DFT results

## the second transition state in the aqueous cleavage of the Si-N bond of Si(NH2)3-NH2 (a cluster model of silicon nitride) by HF2⁻, 1 further explicit water, etchant at 1 mol/L, associative path; at this point: Si-N breaks
B3LYP-D4/C-PCM results
Si–N(leaving group) distance: 2.695 Å
magnitude of the imaginary frequency ν‡: 106 cm-1

## tetragonal strontium titanium trioxide, substitutional cobalt on the titanium site, charge 0, spin 1/2, about C1 symmetry, nucleus: Co with 6 O at 1.82 to 1.95 Å, part of the defect and with the most spin
PBEsol on HSE06 geometries results
remark: not checked against measurements; some of the distortion may be the host's own
⁵⁹Co NQCC: -127 MHz

## aqueous-phase rupture of the W–O linkage in WO2(OH)-OWO2OH, a cluster mimicking WO3, by a pair of HF molecules, with 3 extra waters treated explicitly, 1 mol L⁻¹ preassembled etchant, metal first coordinates the incoming group
r2SCAN-D4/SMD//B3LYP-D4 results
remark: this method missed its lab check; the metal has fewer neighbors than in many solids, so may react far more easily than its film; the metal may hold too few waters; ωB97M-V's barriers on metals are below measured ones; forms with a further bridge, which can be much lower, were left out
log10 k (Eyring, per bond, k in s⁻¹, 25 °C, 1 M preassociated etchant): 4.0

## cubic yttrium sesquioxide (space group Ia-3, no. 206), defect pair of substitutional calcium on the yttrium site and substitutional calcium on the yttrium site, charge -1, spin 1/2, on the Y site with 6 O at a mean 2.28 Å and the Y site with 6 O at a mean 2.28 Å, about C1 symmetry, nucleus: O with 4 Y at 2.25 to 2.37 Å, 2.89 Å from the atom with the most spin
HSE06 results
remark: this charge is never the stable one
smallest-magnitude principal value of the ¹⁷O hyperfine tensor: -0.71 MHz
¹⁷O A-tensor eigenvalue of intermediate magnitude: -0.87 MHz
largest-magnitude principal value of the ¹⁷O hyperfine tensor: -29.7 MHz
core-polarization contribution to the ¹⁷O isotropic hyperfine coupling constant: 8.14 MHz

## indium gallium zinc oxide (InGaZnO4) (space group P2/m, no. 10), defect pair of substitutional lithium on the zinc site and substitutional aluminum on the zinc site, Ga and Zn ordered in rows, charge +1, spin 1/2, about C1 symmetry, nucleus: Ga with 5 O at 1.87 to 2.12 Å, 1.92 Å from the atom with the most spin
PBEsol on HSE06 geometries results
remark: the isotropic part lacks core polarization
Fermi contact term for ⁶⁹Ga: -68.0 MHz
axial hyperfine coupling constant b of ⁶⁹Ga (with A∥ = a + 2b): -0.96 MHz

## gas-phase dissociative electron attachment e⁻ + TeMe(OSiMe3) → Te(OSiMe3)⁻ + CH3
r2SCAN-D4//ωB97X-D3(BJ) results
remark: not checked against measurements
0 K thermochemical limit for the reaction: 0.11 eV

## ZrO2(001) (monoclinic, clean surface), ordered monolayer of the alcohol C10H5F17O (R-OH → RO* + H*, R = 1H,1H,2H,2H-perfluorodecyl, H* on a surface anion), 3.73 molecules/nm², 1 per cell
rev-vdW-DF2 results
remark: this kind of calculation missed its lab check; such changes were mostly too negative; the surface may rebuild to a lower form
ΔΦ (vacuum level shift, no band bending): 0.70 eV

## α-cristobalite SiO2(101) with 4.9 single silanols per nm², band of the O-H stretch of weakly hydrogen-bonded OH bonded to Si (one mode per cell) at the reacting site before the step O-Hf(C5H5)(OH)2* + H2O → O-Hf(OH)3* + CpH (earlier: HfCp(NMe2)3 binds at O-H and loses NMe2 as HNMe2, then H2O replaces the grafted group's NMe2 with OH, releasing HNMe2 (twice)), 1.6 nm² cell
r2SCAN+rVV10 results
remark: such values missed their lab check in r2SCAN+rVV10
harmonic normal-mode frequency: 3657 cm-1
harmonic band position after H → D exchange: 2664 cm-1

## trimolybdenum silicide (Mo3Si) (space group Pm-3n, no. 223), hafnium diffusion via vacancies, substitutional on the Mo site, paired with a Mo vacancy, chemical potentials limited by the elemental phases or spontaneous vacancy formation, competing compounds neglected
optB86b-vdW on r2SCAN geometries results
remark: the same calculation in r2SCAN missed its lab check; diffusion in real samples may be far faster
Q with thermal equilibrium vacancies (Mo-rich limit): 5.13 eV
Q with thermal equilibrium vacancies (Si-rich limit): 4.72 eV

## ordered Hf0.5Zr0.5O2 (space group Pc, no. 7), substitutional lanthanum on the hafnium site, μ_tot(q = +2) = 3 μB, μ_tot(q = +1) = 2 μB
DD-r2SCAN results
remark: the same atoms are lower as another defect; the spin is unsure; such values missed their lab check
effective harmonic phonon energy of the q = +2 potential energy curve in the +2/+1 configuration coordinate diagram: 28 meV
E_rel (q = +1, from the q = +2 geometry): 1.31 eV
Huang–Rhys factor S for relaxation in charge state +1 from the geometry of charge state +2: 38
effective harmonic phonon energy of the q = +1 potential energy curve in the +2/+1 configuration coordinate diagram: 30 meV
PL band width W(0 K) for electron capture by the +2 state: 0.54 eV

## atomic Cl on Si-terminated PtSi(011) (b < a < c setting) with 10.1 Si per nm² preadsorbed, 1.58 nm² surface supercell
RPBE//rev-vdW-DF2 results
remark: the same calculation in rev-vdW-DF2 missed its lab check on clean surfaces
adsorbate binding energy (negative = attractive): -3.42 eV
ΔE_ads relative to the clean surface (positive = weaker adsorption): 0.06 eV

## dissociation of adsorbed SiCl4 into SiCl3* and Cl* on Ni-terminated δ-Ni2Si(100) (lattice parameters b < a < c) bearing 13.4 Si atoms per nm², 1.05 nm² surface supercell
harmonic transition-state theory on rev-vdW-DF2 results
remark: this method missed its lab check on clean surfaces' barriers; the saddle is mainly another motion than the bond's breaking
log10 of the forward rate constant in s⁻¹ at 200 °C: 7.0
log10 of the forward rate constant in s⁻¹ at 300 °C: 7.9
log10 of the forward rate constant in s⁻¹ at 400 °C: 8.5
log10 of the reactive sticking coefficient at 300 °C: -4.4